DFT results

Q: What does rev-vdW-DF2 give for an ordered monolayer of the thiol C7H8S (R-SH → RS* + ½ H2, R = benzyl) on adsorbate-free Ta(110) surface (coverage 4.35 molecules nm⁻², 2 per surface cell) (remark: a packing with broken molecules is lower, so the layer may not last)?
A: The ⟨N_bonds⟩ (molecule–surface) is 3.5 per molecule and the average distance from the adsorbate's S to the surface Ta atoms it is bonded to is 2.58 angstrom.

Task: estimate the rev-vdW-DF2 result for an ordered monolayer of the carboxylic acid C8H8O2 (R-COOH → RCOO* + ½ H2, R = benzyl) on adsorbate-free Cu(111) surface (coverage 4.55 molecules nm⁻², 2 per surface cell).
Answer: ⟨N_bonds⟩ (molecule–surface) 2 per molecule and average distance from the adsorbate's O to the surface Cu atoms it is bonded to 2.00 angstrom

Task: estimate the rev-vdW-DF2 result for an ordered monolayer of the sulfonic acid C6H6O3S (R-SO3H → RSO3* + H*, R = phenyl, H* on a surface anion) on pristine α-Al₂O₃(1-102) (coverage 4.11 molecules nm⁻², 2 per surface cell).
Answer: ⟨N_bonds⟩ (molecule–surface) 2 per molecule and average distance from the adsorbate's O to the surface Al atoms it is bonded to 1.92 angstrom

Task: estimate the rev-vdW-DF2 result for an ordered monolayer of the phosphonic acid C12H11O3P (R-PO(OH)2 → RPO3H* + ½ H2, R = biphenyl-4-yl) on bare Pt(111) (5 molecules per nm², 2 per cell) (remark: includes a rearrangement of the surface).
Answer: ⟨N_bonds⟩ (molecule–surface) 2.5 per molecule and average distance from the adsorbate's O to the surface Pt atoms it is bonded to 2.27 angstrom